First-principles data

crystal; symmetry; system; theory; result
tetragonal Rh3Ru5; I-4m2; -; PET-OMAD-S (machine-learned potential); energy of formation 0.08 eV/atom
tetragonal TaIrNi2; P4/mmm; constrained to the TaCoNi2 lattice; GGA-PBEsol; net moment 0.00 μB/atom